Simulation summary

crystal; case; method; remark; base-10 logarithm of the TiN(100)-to-Al2O3 uptake rate ratio at 150 °C; base-10 logarithm of the TiN(100)-to-Al2O3 uptake rate ratio at 250 °C; base-10 logarithm of the TiN(100)-to-Al2O3 uptake rate ratio at 350 °C
bare TiN(100) versus amorphous Al2O3 with 7.2 OH per nm²; "initial uptake of Mo(C6H6)2 after the inhibitor acetic acid (100 Pa; a full layer wherever it stays), precursor at 10 Pa"; transition-state theory on rev-vdW-DF2//r2SCAN+rVV10 (no better than guessing on published processes); "this method missed its lab check on sticking probabilities; first steps on ideal surfaces, not a film's selectivity; one patch of a glass that a learned potential made; the slab has a lower form; this approach missed its lab check on selectivity; uptake on Al2O3 is rough; uptake on TiN(100) is rough"; -28.1; -23.1; -19.6